DFT results

Hf$_{4}$CN in I4$_{1}$md
functional: r2SCAN
shear modulus: 106 GPa
modulus of elasticity: 268 GPa

CuCdGaS$_{3}$ in C222$_{1}$
functional: r2SCAN+rVV10
shear modulus: 27 GPa
modulus of elasticity: 73 GPa

Mn$_{4}$C in Pm$\bar{3}$m
functional: r2SCAN
shear modulus: 94 GPa
modulus of elasticity: 215 GPa

Be$_{5}$Te$_{3}$Se$_{2}$ in C2
functional: r2SCAN
shear modulus: 48 GPa
modulus of elasticity: 115 GPa

CrTiSbO$_{6}$ in P4$_{2}$nm
functional: r2SCAN+U
shear modulus: 115 GPa
modulus of elasticity: 294 GPa

YCu$_{6}$O$_{8}$I in Fm$\bar{3}$m
functional: r2SCAN
shear modulus: 57 GPa
modulus of elasticity: 153 GPa

cubic diindium trioxide
functional: r2SCAN
shear modulus: 64 GPa
modulus of elasticity: 172 GPa
lab value: In2O3 (phase not stated): Young's modulus = 160.03 GPa (film, 298 K, crystallised by plasma bombardment at -800 V bias, on glass, 30 nm indentation depth, nanoindentation)

Ti$_{2}$ZnC in P6$_{3}$/mmc
functional: r2SCAN
shear modulus: 77 GPa
modulus of elasticity: 194 GPa

CsTaSBr$_{4}$ in C2
functional: r2SCAN
shear modulus: 5 GPa
modulus of elasticity: 14 GPa

Hf$_{2}$Zr$_{2}$O in P4/mmm
functional: PBEsol
shear modulus: 77 GPa
modulus of elasticity: 195 GPa

Lu$_{5}$NiPb$_{3}$ in P6$_{3}$/mcm
functional: r2SCAN
shear modulus: 39 GPa
modulus of elasticity: 97 GPa

CaHoV$_{2}$O$_{6}$ in Pc
functional: r2SCAN+U
shear modulus: 100 GPa
modulus of elasticity: 257 GPa